Computed values

Formula; Symmetry; System; Theory; Remark; Result
Nb2W2S7Se; #1; -; mBEEF; -; density of states within about 0.4 eV of the Fermi level 0.453 states/eV per atom
V9Se8; P1; Bi substituting for Se (site 2 of 8), 1 in 16; mBEEF; doubtful: it includes the strain energy of another functional's geometry; substitution energy 2.1 eV
FePdNi2N; #123; P dopant on a N site, 1 of 6 replaced; DFT-r2SCAN; doubtful: it includes the strain energy of another functional's geometry; substitution energy 1.2 eV
Ta6GeSe11; #189; close dopant pair; HSE06+D3(BJ); -; density of states within about 0.4 eV of the Fermi level 0.494 states/eV per atom
ScIn3AlN5 (1 0 0) surface; #44; 6.9 Å slab; DFT (LDA); doubtful: it includes the strain energy of another functional's geometry; surface energy 1.6 J/m2
LiRuO3; #12; -; MACE-MPA-0 (machine-learned potential); -; volume 11 Å³/atom
magnesium acetylide (MgC2); #136; (1 1 0) face, 5.5 Å slab; HISS; -; electron affinity 2.6 eV
BaZn2Al (11-20) surface; #166; 8.8 Å slab; HSE12s; -; theoretical band gap 0.0 eV